{"compound": "AuTeH", "space_group": "P-1", "method": "rVV10", "energy of formation [eV/atom]": 0.02}
{"compound": "NbRuMo2", "space_group": "Imm2", "method": "BEEF-vdW", "volume [Å³/atom]": 16.0}
{"compound": "Li3Sc3Ag3Al2Ga", "space_group": "Imm2", "method": "HSE06", "energy of mixing from LiScAgAl and LiScAgGa in the F-43m structure [meV/atom]": 0.128}
{"compound": "YTiAl4", "space_group": "F-43m", "method": "PBEsol+DMFT", "largest lasting moment of a d shell in the paramagnet [μB]": 0.290, "largest instantaneous moment of a d shell [μB]": 1.680, "mass enhancement of the quasiparticles": 1.195}